{"formula": "the product complex of the gas-phase ligand exchange YCl3 + Al(N(CH3)2)3 → Y(N(CH3)2)Cl2 + Al(N(CH3)2)2Cl", "case": "singlet", "xc": "ωB97X-D3(BJ)", "Y–Cl distance (bond broken in the reaction) [angstrom]": 4.72, "Y-Cl MBO (bond broken on reaction)": 0.00, "Al–N distance (bond broken in the reaction) [angstrom]": 1.94, "Al-N MBO (bond broken on reaction)": 0.64, "Y-N internuclear distance for the bond formed in going from reactants to products [angstrom]": 2.30, "Mayer bond order of the Y–N bond formed in the reaction": 0.52}
{"formula": "gaseous YCl2(NHtBu)⁻", "case": "doublet, anion of: (tert-butylamido)dichloroyttrium", "xc": "ωB97X-D3(BJ)", "center-to-ligand Y-Cl separation [angstrom]": 2.531, "Y–N interatomic distance [angstrom]": 2.154, "Cl–Y–Cl angle [deg]": 111, "angle subtended at Y by Cl and N [deg]": 110}